## Mg$_3$CdN$_2$I$_2$ [Cmm2]
r²SCAN results
average electron effective mass: 0.27 m0

## RbOH [P2$_1$/m], (010) biaxial strain, ε = +1.5%
LDA results
average electron effective mass: 0.40 m0